DFT results

SbTeCl (P3m1), sheet, 1 layer
functional: r2SCAN+D3(BJ)
hole mass (harmonic mean over directions): 0.961 m_e

orthorhombic Ba4SeSTe2 (Pmm2, orthorhombic)
functional: PBEsol
hole mass (harmonic mean over directions): 0.447 m_e
shear modulus (Hill average): 20.62 GPa
Young's modulus (Hill average): 52.10 GPa
highest zone-centre vibration of the computed cell: 172.3 cm⁻¹
energy of mixing from Ba2SeTe and Ba2STe in the Pmmn structure: 2.654 meV/atom
Poisson's ratio (Hill average): 0.264

monoclinic Bi2Sb4Se3Te6 (Cm, monoclinic), sheet, 2 ML
functional: rVV10
hole mass (harmonic mean over directions): 0.254 m_e

monoclinic Ba2Ge2AsP3 (C2, monoclinic)
functional: PBEsol
remark: doubtful: the gap is so narrow that the bands may be inverted
hole mass (harmonic mean over directions): 0.306 m_e

triclinic KInAs (P-1, triclinic)
functional: r2SCAN+D3(BJ)
hole mass (harmonic mean over directions): 0.770 m_e

triclinic MgIn2SeSTe2 (P1, triclinic)
functional: r²SCAN
remark: doubtful
hole mass (harmonic mean over directions): 0.342 m_e

tetragonal Sn3SiO8 (P-4m2, tetragonal)
functional: MVS
remark: doubtful
hole mass (harmonic mean over directions): 3.001 m_e

rhombohedral SnS2 (tin disulfide) (R-3m, rhombohedral), sheet, 2 ML
functional: TASK
hole mass (harmonic mean over directions): 0.543 m_e